compound & system & functional & remark & vertical defect level above the valence band edge of amorphous InGaZnO4, charge state +1 to 0 [eV] & relaxation energy after the vertical transition from charge +1 to 0 [eV] & mass-weighted distortion ΔQ (+1/0) [amu^½ Å] \\
\hline
interstitial O near the interface of amorphous SiO2 on amorphous InGaZnO4 (model 2) & 4.0 Å into the amorphous InGaZnO4 from interface 2, bonded to 2 In + 1 Zn at charge +1, bonded to 2 In + 1 Zn at charge -2 & HSE06 hybrid DFT & one site in one model; the defect moves or rebonds away from this site; this method missed its lab check; includes rebonding & 2.90 & 1.71 & 7.0 \\